{"formula": "Mg4HfTiS8", "sg": "P2221", "xc": "DFT (r2SCAN)", "hole conductivity effective mass (directional harmonic mean) [mₑ]": 0.757}
{"formula": "Ge2SnSiO8", "sg": "Immm", "case": "-0.8% biaxial strain in the (010) plane", "xc": "MACE-MPA-0 (machine-learned potential)", "E(ε) − E(0) [meV/atom]": 2.353, "average in-plane stress (tensile positive) [GPa]": -4.791}
{"formula": "rhombohedral InScO3", "sg": "R32", "xc": "HSEsol", "computed min. direct gap [eV]": 4.665}
{"formula": "GaTe", "case": "sheet, strained -1% along both in-plane axes", "xc": "PBE0@PBE", "computed min. direct gap [eV]": 2.740}